Simulation summary

We ran DD-PBE0 on HSE06 geometries on W_Al in aluminum nitride (charge -1, spin 2, about Cs symmetry, nucleus: Al with 4 N at 1.85 to 1.91 Å, 2.92 Å from the atom with the most spin, mean of 2 alike) (remark: sensitive to the k-mesh) and found that its e²qQ/h of ²⁷Al is -3.96 MHz and its Voronoi spin population of the atom is 0.103 electrons.

We ran DD-PBE0 on HSE06 geometries on Cr_Al in alpha-alumina (space group R3̄c) (charge -2, spin 5/2, about C3 symmetry, nucleus: Al with 6 O at 1.78 to 2.00 Å, 3.85 Å from the atom with the most spin, mean of 3 alike) and found that its e²qQ/h of ²⁷Al is -6.14 MHz and its Voronoi spin population of the atom is 0.002 electrons.